First-principles data

Within r²SCAN, Li₅AmO₆ [C2/m] is found to have an electron effective mass for density of states calculations of 2.1 m_0, an effective density of states at the conduction band edge at 300 K of 7.4e+19 cm⁻³, an energy separation to the next conduction band of the same spin of 0.27 eV, an energy of the opposite-spin conduction band minimum above the CBM of 1.17 eV, a hole effective mass mp* of 4.6 m_0 and a density of states effective mass of holes of 3.2 m_0.
NaInP₂O₇ [P2₁/c] was studied in r²SCAN, where its electron effective mass for density of states calculations equals 0.50 m_0, its effective density of states at the conduction band edge at 300 K equals 8.7e+18 cm⁻³, its energy of the next conduction band above the lowest one equals 1.10 eV, its hole effective mass mp* equals 3.4 m_0, its density of states effective mass of holes equals 4.7 m_0 and its VB effective density of states at 300 K equals 2.6e+20 cm⁻³.
Within r2SCAN+rVV10, C₁₈H₁₆N₂O [P1̄] is found to have an electron effective mass for density of states calculations of 3.4 m_0, an effective density of states at the conduction band edge at 300 K of 1.6e+20 cm⁻³, an energy of the next conduction band above the lowest one of 0.22 eV, a hole effective mass mp* of 7.1 m_0, a density of states effective mass of holes of 5.3 m_0 and a VB effective density of states at 300 K of 3e+20 cm⁻³.
Within r2SCAN+U+rVV10, NaAgMnCl₆ [C2] is found to have an electron effective mass for density of states calculations of 14 m_0, an effective density of states at the conduction band edge at 300 K of 1.3e+21 cm⁻³, an energy separation to the next conduction band of the same spin of 0.00 eV, a hole effective mass mp* of 8.9 m_0, a density of states effective mass of holes of 8.4 m_0 and a VB effective density of states at 300 K of 6.1e+20 cm⁻³.
CaGe2S4 [Pnma] was studied in r²SCAN, where its electron effective mass for density of states calculations equals 1.3 m_0, its effective density of states at the conduction band edge at 300 K equals 3.7e+19 cm⁻³, its energy of the next conduction band above the lowest one equals 0.12 eV, its hole effective mass mp* equals 1.2 m_0, its density of states effective mass of holes equals 1.3 m_0 and its VB effective density of states at 300 K equals 3.8e+19 cm⁻³.
Within r²SCAN, SrLaCuS₃ [Cmcm] is found to have an electron effective mass for density of states calculations of 0.82 m_0, an effective density of states at the conduction band edge at 300 K of 1.9e+19 cm⁻³, an energy of the next conduction band above the lowest one of 0.38 eV, a hole effective mass mp* of 2.1 m_0, a density of states effective mass of holes of 2.9 m_0 and a VB effective density of states at 300 K of 1.2e+20 cm⁻³.
Within r²SCAN, K₂UTiS₆ [Cm] is found to have an electron effective mass for density of states calculations of 5.0 m_0, an effective density of states at the conduction band edge at 300 K of 2.8e+20 cm⁻³, an energy of the next conduction band above the lowest one of 0.01 eV, a hole effective mass mp* of 0.71 m_0, a density of states effective mass of holes of 2.2 m_0 and a VB effective density of states at 300 K of 8e+19 cm⁻³.
Si₂C₂H₃Cl₅ [P1̄] was studied in r2SCAN+rVV10, where its electron effective mass for density of states calculations equals 1.2 m_0, its effective density of states at the conduction band edge at 300 K equals 3.1e+19 cm⁻³, its energy of the next conduction band above the lowest one equals 0.25 eV, its hole effective mass mp* equals 3.0 m_0, its density of states effective mass of holes equals 3.4 m_0 and its VB effective density of states at 300 K equals 1.6e+20 cm⁻³.
Within r2SCAN+U, Ba₃SrCo₄O₁₂ [Pm] is found to have an electron effective mass for density of states calculations of 19 m_0, an effective density of states at the conduction band edge at 300 K of 2.1e+21 cm⁻³, an energy separation to the next conduction band of the same spin of 0.01 eV, a hole effective mass mp* of 3.7 m_0, a density of states effective mass of holes of 5.0 m_0 and a VB effective density of states at 300 K of 2.8e+20 cm⁻³.
Within r2SCAN+rVV10, C7H18N2 [Cmc21] is found to have an electron effective mass for density of states calculations of 6.0 m_0, an effective density of states at the conduction band edge at 300 K of 3.7e+20 cm⁻³, an energy of the next conduction band above the lowest one of 0.00 eV, a hole effective mass mp* of 2.6 m_0, a density of states effective mass of holes of 4.0 m_0 and a VB effective density of states at 300 K of 2e+20 cm⁻³.
Within r2SCAN+rVV10, C₃H₄F₃NO [P2₁/c] is found to have an electron effective mass for density of states calculations of 6.9 m_0, an effective density of states at the conduction band edge at 300 K of 4.5e+20 cm⁻³, an energy of the next conduction band above the lowest one of 0.00 eV, a hole effective mass mp* of 4.1 m_0, a density of states effective mass of holes of 6.8 m_0 and a VB effective density of states at 300 K of 4.5e+20 cm⁻³.
CsCr₃V₂Se₈ [C2/m] was studied in r²SCAN, where its electron effective mass for density of states calculations equals 1.5 m_0, its effective density of states at the conduction band edge at 300 K equals 4.4e+19 cm⁻³, its energy separation to the next conduction band of the same spin equals 0.04 eV, its hole effective mass mp* equals 0.99 m_0, its density of states effective mass of holes equals 1.7 m_0 and its VB effective density of states at 300 K equals 5.4e+19 cm⁻³.
Within r2SCAN+rVV10, Ac₂GeI₂ [P3̄m1] is found to have an electron effective mass for density of states calculations of 1.2 m_0, an effective density of states at the conduction band edge at 300 K of 3.2e+19 cm⁻³, an energy of the next conduction band above the lowest one of 2.05 eV, a hole effective mass mp* of 0.93 m_0, a density of states effective mass of holes of 4.6 m_0 and a VB effective density of states at 300 K of 2.5e+20 cm⁻³.
Within r²SCAN, Na2SrZn2S4 [C2/m] is found to have an electron effective mass for density of states calculations of 0.29 m_0, an effective density of states at the conduction band edge at 300 K of 4e+18 cm⁻³, an energy of the next conduction band above the lowest one of 0.83 eV, a hole effective mass mp* of 1.1 m_0, a density of states effective mass of holes of 2.6 m_0 and a VB effective density of states at 300 K of 1.1e+20 cm⁻³.
Within r²SCAN, M'-type gadolinium orthotantalate is found to have an electron effective mass for density of states calculations of 3.7 m_0, an effective density of states at the conduction band edge at 300 K of 1.8e+20 cm⁻³, an energy separation to the next conduction band of the same spin of 0.10 eV, a hole effective mass mp* of 2.4 m_0, a density of states effective mass of holes of 2.4 m_0 and a VB effective density of states at 300 K of 9.2e+19 cm⁻³.
Within r2SCAN+U, Mn₃(PO₄)₂ (manganese(II) orthophosphate) [P2₁/c] is found to have an electron effective mass for density of states calculations of 0.51 m_0, an effective density of states at the conduction band edge at 300 K of 9.1e+18 cm⁻³, an energy separation to the next conduction band of the same spin of 0.89 eV, a hole effective mass mp* of 2.8 m_0, a density of states effective mass of holes of 3.2 m_0 and a VB effective density of states at 300 K of 1.4e+20 cm⁻³.